According to Stillinger-Weber (force field), Hg8SSe4Te3 (space group P3m1) has an elastic constant C44 of 15.46 GPa, a Poisson's ratio (Hill average) of 0.347, a longitudinal speed of sound in a polycrystal of 2.935 km/s, a transverse speed of sound in a polycrystal of 1.422 km/s and an elastic Debye temperature of 153.6 K. At the optB88-vdW level, Pb4S2SeTe (space group P2/m) (-1% biaxial strain in the (001) plane) shows an energy relative to the unstrained cell of 1.321 meV/atom and a mean in-plane stress, positive in tension of -0.715 GPa.